compound  case  method  remark  result
O on N's site with added H near the interface of Al2SiO5 on GaN(0001)  interface 1 (Al2SiO5 on Ga-polar GaN(0001)), 4.1 Å into the GaN  TASK  one site in one model; a metastable level in HSE06; its depth differs with its charge; the same calculation in HSE06 missed its lab check  E(+2/+1) − E_V, with E_V of GaN 3.10 eV
interstitial H near the interface of HfO2 on GaN(0001)  0.1 Å into the GaN from interface 2, the N face, (000-1), of GaN against HfO2, bonded to 1 N at charge +1, bonded to 2 Hf at charge -1  TASK  one site in one model; a metastable level in HSE06; the H stays a proton, with its electrons on the stack's own atoms; the same calculation in HSE06 missed its lab check  E(0/-1) − E_V, with E_V of GaN 1.52 eV